| Formula | System | Theory | Remark | Log10 of the reaction probability per collision from the gas (300 °C, if the layer doesn't block it) |
|---|---|---|---|---|
| splitting of AlH3(N(CH3)3)* into AlH3* and N(CH3)3* on the Rh(111) surface precovered with 9.9 F per nm² | 1.01 nm² cell | harmonic transition-state theory on optB88-vdW//rev-vdW-DF2 | the same calculation in rev-vdW-DF2 missed its lab check on clean surfaces' barriers; any barrier to entering the layer is left out; may be too fast, as any rise to the separated fragments isn't counted | 0.0 |